[DFT (r2SCAN)] orthorhombic RbInMo2O8 (rubidium indium molybdate) (Pnma): average net Bader charge per Rb atom = 0.90 e, average net Bader charge per In atom = 2.11 e, average net Bader charge per Mo atom = 2.73 e, average net Bader charge per O atom = -1.06 e